Computed values

a single Pt atom adsorbed on Ta(110) was studied in r2SCAN+rVV10, where its nearest-neighbour distance to Ta at the preferred adsorption site equals 2.53 angstrom, its elevation above the unadsorbed surface's outermost atom at the energetically lowest site equals 1.84 angstrom, its QTAIM (Bader) charge at the minimum-energy site equals -1.06 e and its absolute value of the Hirshfeld-projected spin moment on the adatom, most stable site equals 0.00 Bohr magnetons.